Ti segregated at the Σ5 (210)[001] symmetric tilt grain boundary in fcc Al, one solute atom per 0.89 nm²
functional: DFT (PBEsol)
remark: the same calculation in r2SCAN missed its lab check; may depend on the cell's size
segregation energy at the most stable site, relative to a substitutional site in bulk Al (negative = favorable segregation): -0.13 eV